Simulation summary

Mg24CSe23 (R3) was studied in LDA, where its largest spin moment on one atom equals 0.669 μB. CaVF5 (C2/c) was studied in r2SCAN, where its largest spin moment on one atom equals 1.623 μB. Within HSE06, a (100)-oriented surface of sodium nickel oxide (Pmmn) (7.0 Å thick film) is found to have a largest spin moment on one atom of 1.592 μB. Within LDA, a (100)-oriented surface of MnBiS2Br (C2/m) (18.7 Å thick film) (remark: not the ground state) is found to have a largest spin moment on one atom of 4.545 μB. The Nb_Si defect in beta-cristobalite silica (I-42d) (1 of 16 replaced) was studied in HSE06 (remark: doubtful: two programs disagree under PBEsol), where its largest spin moment on one atom equals 0.534 μB. MnPtS4 (P2/m) was studied in LDA, where its largest spin moment on one atom equals 2.793 μB. Within MS-B86bl, an atomically thin sheet of Mn2NiO8 (P-3) (layer count 3) is found to have a largest spin moment on one atom of 1.417 μB. Within TASK, the Cl_S defect (site 1 of 2) in zirconium disulfide (P63mc) (1 of 16 replaced) is found to have a largest spin moment on one atom of 0.194 μB. ScVP2O8 (C2/m) was studied in PBEsol, where its largest spin moment on one atom equals 1.562 μB. Within r2SCAN, the Sc_Ba defect (20-fold site) in orthorhombic barium orthosilicate (1 of 8 replaced) (remark: doubtful: two programs disagree under PBEsol) is found to have a largest spin moment on one atom of 0.537 μB. Within LDA, the (110) surface of Fe2Pd3Au (P4/mmm) (5.8 Å film) is found to have a largest spin moment on one atom of 3.287 μB. Within PBEsol, the Cr_Ta defect in tantalum pentoxide (Pmmn) (doped with 12.5% chromium) (remark: doubtful: differences from other cells or methods may come from unequal k-meshes, smearings or other settings) is found to have a largest spin moment on one atom of 0.821 μB.